Computed values

When Nd2Tc2O7 [Fd-3m] is calculated with r2SCAN (remark: without LO-TO splitting), the highest zone-center phonon frequency is 706 cm⁻¹.

When mobile electrons in Ga4TiO8 [C2/m] is calculated with r²SCAN + spin-orbit coupling, the Seebeck coefficient at 600 K (doping 1e+18 per cm³) is -712 μV/K, the Seebeck coefficient at 600 K (doping 1e+19 per cm³) is -514 μV/K, the Seebeck coefficient at 600 K (doping 1e+20 per cm³) is -317 μV/K and the Seebeck coefficient at 600 K (doping 1e+21 per cm³) is -123 μV/K.